{"formula": "O-covered Mo(110) (0.50 ML, threefold sites, 2×1)", "case": "surface Mo atom (bonded to O and 10 Mo, and to Cl of the adsorbate; 1.1 Å below the adsorbate-free surface's top heavy atom; one of 5 alike) beside reacted MoCl5 (split into Cl4Mo (on Mo and O) and Cl (on Mo)), adsorbed at an areal density of 0.89/nm²", "xc": "r2SCAN+rVV10", "remark": "other products may be lower", "internuclear distance of the molybdenum-oxygen bond [Å]": 2.11, "smallest bonded Mo–Mo distance [Å]": 2.59, "longest Mo-Mo bond distance [Å]": 3.22, "d(Mo–Cl_ads) [Å]": 2.67}